PET-OMAD-S+D3(BJ) (machine-learned potential) gives InGaS2 (space group P-6m2) (+2% biaxial strain in the (0001) plane, other dimensions held) an energy relative to the unstrained cell of 6.462 meV/atom and a mean in-plane stress, positive in tension of 2.236 GPa.
PBEsol+SOC gives Sn2LaKO6 (space group P4/mmm, no. 123) (-1% biaxial strain in the (110) plane) an energy relative to the unstrained cell of 2.610 meV/atom and a mean in-plane stress, positive in tension of -3.172 GPa.
vdW-DF-C09 gives ordered Mg0.5Zn0.5O (space group P3m1, no. 156) (+3% biaxial strain in the (0001) plane, other dimensions held) an energy relative to the unstrained cell of 19.75 meV/atom and a mean in-plane stress, positive in tension of 8.213 GPa.
PET-OMAD-S (machine-learned potential) gives Pt3Ru5 (space group Pmm2, no. 25) (+1% uniaxial strain along [100]) an energy relative to the unstrained cell of 1.608 meV/atom and a uniaxial stress, positive in tension of 3.625 GPa.
DFT-LDA predicts that B1 MgO (+1.5% biaxial strain in the (111) plane) has an energy relative to the unstrained cell of 5.052 meV/atom and a mean in-plane stress, positive in tension of 5.737 GPa.
PET-OMAD-S (machine-learned potential) predicts that φ-AgIn2 (space group I4/mcm) (+0.8% biaxial strain in the (001) plane) has an energy relative to the unstrained cell of 0.675 meV/atom and a mean in-plane stress, positive in tension of 0.621 GPa.
PET-MAD-S 1.6 (machine-learned potential) predicts that W2Ta3C5 (space group R-3m, no. 166) (-1.5% biaxial strain in the (0001) plane) has an energy relative to the unstrained cell of 6.527 meV/atom and a mean in-plane stress, positive in tension of -6.472 GPa.
Tersoff (force field) gives orthorhombic tridymite (SiO2) (space group C2221, no. 20) (+1.5% uniaxial strain along [100], other dimensions held) an energy relative to the unstrained cell of 0.994 meV/atom and a uniaxial stress, positive in tension of 1.333 GPa.